First-principles data

| Compound | Space group | Functional | Remark | E$_{form}$ [eV atom⁻¹] |
|---|---|---|---|---|
| rhombohedral ZrSi$_3$Ge$_4$ | #160 | LDA | doubtful: it includes the strain energy of another functional's geometry | 0.2 |
| cubic Ba$_2$LaFeO$_6$ | #225 | SCAN | not the ground state | -2.8 |
| trigonal La$_3$Sb$_2$S | #164 | r²SCAN+SOC | - | -1.8 |
| trigonal Hf$_2$PtTe$_6$ | #164 | rVV10 | - | -0.6 |
| orthorhombic Pt$_2$B | #58 | PET-MAD-S 1.6 (machine-learned potential) | - | -0.3 |
| rhombohedral Mg$_3$Al$_2$Se$_6$ | #146 | rSCAN | doubtful: it includes the strain energy of another functional's geometry | -1.2 |
| hexagonal Cu$_5$In | #189 | optB88-vdW | - | 0.0 |
| tetragonal Zr$_2$Au | #140 | PBEsol | - | -0.4 |
| trigonal Ga$_5$AlN$_6$ | #157 | PET-OMat-S+D3(BJ) (machine-learned potential) | - | -0.8 |
| Sc2C | R-3m | r2SCAN | - | -0.6 |
| tetragonal PtPd$_2$In | #123 | PET-OMAD-S (machine-learned potential) | - | -0.4 |
| tetragonal LaPt$_5$P | #123 | r²SCAN+SOC | - | -0.6 |